First-principles data

| compound | space group | case | functional | remark | κL at 300 K with 1 × 10²¹ defects/cm³ [W/(m K)] |
|---|---|---|---|---|---|
| 4H-SiC | P6_3mc | substitutional tin impurity at the carbon site, 4H structure, h site of the C sublattice, defect charge +1, 1 unpaired e⁻, scattering by free carriers omitted, mean over directions | HSE06 (partly with r²SCAN force constants) + T-matrix and Boltzmann transport | the same calculation in r2SCAN missed its lab check on dopants that give free carriers; the defect's scattering is probably a little low; leaves out scattering by the defect's spin or reorientation; rough, as it's largely extrapolated to long waves; rough, as its electronic state depends on the k-points | 37.7 |